{"compound": "Ca3Pt2Au", "space_group": "Cmmm", "method": "DFT (r2SCAN)", "mean Bader basin volume (Ca) [Å³]": 12.9, "mean Bader basin volume (Pt) [Å³]": 30.8, "mean Bader basin volume (Au) [Å³]": 30.0}
{"compound": "double perovskite Ba2TmRuO6", "method": "r2SCAN shifted to the HSE06 gap", "remark": "4f levels left out", "refractive index at long wavelengths": 2.27, "electronic permittivity": 5.14, "refractive index at 589 nm": 2.42, "onset of direct absorption at 1 per μm [eV]": 2.89, "calculated onset above band gap [eV]": 0.71, "onset of direct absorption at 10 per μm [eV]": 2.98}